Simulation summary

| compound | system | theory | remark | result |
|---|---|---|---|---|
| WSe2, 6 layers, stacked AbA BcB AbA CaC AbA BcB | sites lettered from the bottom, anions in capitals | r2SCAN+rVV10 | not checked against measurements | share of the valence band maximum on layer 6 from the bottom 2 %; conduction band minimum relative to the vacuum above (at 0.56 of the way from Γ to K) -3.881 eV; share of the conduction band minimum on layer 1 from the bottom 3 %; share of the conduction band minimum on layer 2 from the bottom 9 %; share of the conduction band minimum on layer 3 from the bottom 25 %; share of the conduction band minimum on layer 4 from the bottom 38 % |
| a 6-layer stack of MoS2 in AbA BcB AbA BcB CaC AbA stacking | sites lettered from the bottom, anions in capitals | rev-vdW-DF2 with spin-orbit coupling | not checked against measurements | share of the valence band maximum on layer 6 from the bottom 16 %; conduction band minimum relative to the vacuum above (at 0.56 of the way from Γ to K) -4.754 eV; share of the conduction band minimum on layer 1 from the bottom 10 %; share of the conduction band minimum on layer 2 from the bottom 22 %; share of the conduction band minimum on layer 3 from the bottom 39 %; share of the conduction band minimum on layer 4 from the bottom 21 % |
| 6-layer stack of BN in Ab Bc Ca Bc Ca Ab stacking | sites lettered from the bottom, anions in capitals | rev-vdW-DF2 with spin-orbit coupling | not checked against measurements | share of the valence band maximum on layer 6 from the bottom 0.00 %; conduction band minimum relative to the vacuum above (at M) -1.582 eV; share of the conduction band minimum on layer 1 from the bottom 0.00 %; share of the conduction band minimum on layer 2 from the bottom 1 %; share of the conduction band minimum on layer 3 from the bottom 10 %; share of the conduction band minimum on layer 4 from the bottom 20 % |